DFT results

ωB97X-D3(BJ) gives the reactant complex of the gas-phase reaction MoCp2 + cyclo[NHSiH2NHSiH2] → MoH(cyclo[NSiH2NHSiH2])Cp2 (triplet; second reactant: a molecular model of a silazane ring of two Si; surface modeled: silicon nitride) a net Hirshfeld charge on the first reactant moiety of 0.04 e and a net spin population on the first reactant fragment of 1.96.